[HSE06 hybrid DFT] Ba₂LaRhO₆ (110) surface (Fm3̄m, cubic), d_slab = 6.0 Å: VBM depth below vacuum = 4.48 eV
[MACE-MPA-0 (machine-learned potential)] Hf2Co3Ge (P63/mmc): bulk modulus K = 178 GPa